Simulation summary

We ran HSE06 on CuMgP [F-43m] and found that its electron effective mass is 0.38 m0. We ran r2SCAN+D3(BJ) on YCuS2 [P2/m] and found that its electron effective mass is 0.46 m0. We ran LDA on ordered LuIn$_{0.5}$Ga$_{0.5}$N$_2$ [Amm2] and found that its electron effective mass is 0.24 m0. We ran r2SCAN+D3(BJ) on Ge2Sn3S7Se3 [P3m1] and found that its electron effective mass is 0.54 m0. We ran r2SCAN+SOC on SnGaLiS$_4$ [I-4] and found that its electron effective mass is 0.42 m0. When BSeF [R3m] is calculated with r2SCAN+D3(BJ), the electron effective mass is 0.38 m0. We ran r2SCAN on GaIn$_2$BSbP$_3$ [Pmm2] (remark: doubtful) and found that its electron effective mass is 0.11 m0. We ran r2SCAN+D3(BJ) on TiSnPtS6 [P3m1] and found that its electron effective mass is 0.94 m0. We ran r2SCAN+D3(BJ) on ThOHF [R-3m] and found that its electron effective mass is 6.01 m0. We ran LDA on CdGeTeO$_6$ [P312] and found that its electron effective mass is 0.26 m0. When BaAs$_2$B$_2$O$_7$ [R32] is calculated with mTASK, the electron effective mass is 0.93 m0. We ran PBEsol on Cu2CdGeS4 [I-42m] and found that its electron effective mass is 0.08 m0. When SrGeTe$_2$ [R-3m] is calculated with WC, the electron effective mass is 0.19 m0. When Hg3MoN4 [Pmn21] is calculated with r2SCAN, the electron effective mass is 1.21 m0. When IrCsSe$_2$ [R3m] is calculated with PBEsol, the electron effective mass is 0.39 m0. We ran r2SCAN on Zn3WN4 [I-42m] and found that its electron effective mass is 0.66 m0. We ran HLE17 on BeNa$_2$GeS$_4$ [I-4] and found that its electron effective mass is 3.22 m0. We ran r2SCAN+D3(BJ)-ATM on ordered Ba$_{0.75}$Ca$_{0.25}$Se [P4/mmm] and found that its electron effective mass is 0.43 m0. We ran HLE16 on CdSnSeO6 [P312] and found that its electron effective mass is 0.37 m0. We ran HSE06+D3(BJ) on Pt$_2$HfS$_3$Se$_3$ [P3m1] and found that its electron effective mass is 0.38 m0. We ran vdW-DF2 on Sn$_2$SrN$_2$ [R-3m] and found that its electron effective mass is 0.16 m0. When MgGa2SeSTe2 [P1] is calculated with r2SCAN (remark: doubtful), the electron effective mass is 0.24 m0. We ran PBEsol on ordered Rb$_{0.5}$Cs$_{0.5}$ScSe$_2$ [P-6m2] and found that its electron effective mass is 0.57 m0. We ran r2SCAN on Ga$_2$InAg$_3$O$_6$ [C2/m] and found that its electron effective mass is 0.33 m0.